DFT results

Rb3HI2 (P4/mmm, tetragonal) by PBE+D3(BJ) → a-axis length 4.980 Å, lattice parameter c 11.44 Å, density ρ 2.992 g/cm³, mean nearest-neighbour distance 3.268 Å
ε-FeSi (P2_13, cubic), at 4 GPa by DFT-PBE → a-axis length 4.438 Å, density ρ 6.378 g/cm³, mean nearest-neighbour distance 2.276 Å, shortest center-to-vertex distance in the Si coordination polyhedron 2.276 Å, longest Si–X distance (X = first-shell neighbor) 2.751 Å, volumetric strain -1.742 % [measured: FeSi (B20, P213) at ambient pressure: a = 4.49 Å (powder, mechanically alloyed, formed alongside B2 Fe(Al,Si)); FeSi (P213) at ambient pressure: density = 6.1 g/cm³ (300 K)]